{"formula": "LiYS2", "sg": "I41/amd", "xc": "OFR2", "atomic volume [Å³ per atom]": 19.9}
{"formula": "Mg2TeSe", "sg": "Pmc2_1", "xc": "WC", "remark": "doubtful: it includes the strain energy of another functional's geometry", "ΔE_mix vs. P63mc MgTe and P63mc MgSe [meV/atom]": 10.03}
{"formula": "TiIr2Au", "sg": "P4/mmm", "case": "lattice fixed to that of TiIr2Cu", "xc": "HSE06", "calculated bandgap [eV]": 0.00}
{"formula": "Ca2Os2Ge2C", "sg": "C2/m", "case": "shear strain of +3.6% between the [010] and [001] directions", "xc": "r2SCAN", "lowest optical-branch frequency at the BZ center (negative for an imaginary mode) [cm-1]": 104.3}
{"formula": "hexagonal LiZnSb", "sg": "P63mc", "xc": "HSE06", "calculated bandgap [eV]": 1.02}
{"formula": "Sr2PbSnO", "sg": "P4/mmm", "xc": "HSE06", "remark": "doubtful: the cell and its end members may not have kept one structure", "ΔE_mix vs. Pm-3m Sr3SnO and Pm-3m Pb3SnO [meV/atom]": -63.28}
{"formula": "CdTl4P4S", "sg": "R3m", "case": "external pressure of 0.5 GPa", "xc": "PBEsol", "atomic volume [Å³ per atom]": 26.5}
{"formula": "1T-TiS2", "case": "-1% axial strain in the [11-20] direction", "xc": "r2SCAN+rVV10", "total energy per atom referenced to zero strain [meV/atom]": 1.035, "σ_uniaxial (tensile > 0) [GPa]": -1.468}
{"formula": "CsLiSe", "sg": "P4_2/mmc", "xc": "r2SCAN", "atomic volume [Å³ per atom]": 39.3}
{"formula": "K2InH5", "sg": "P4/mmm", "xc": "PBEsol", "incompressibility [GPa]": 17}
{"formula": "Ni4ZnCuAl2", "sg": "Cmmm", "xc": "HSE06", "remark": "without LO-TO splitting", "highest phonon wavenumber at q = 0 (without LO–TO splitting) [cm-1]": 344}
{"formula": "ZnCd3S2Te2", "sg": "Cm", "xc": "PBEsol", "CBM effective mass [mₑ]": 0.08}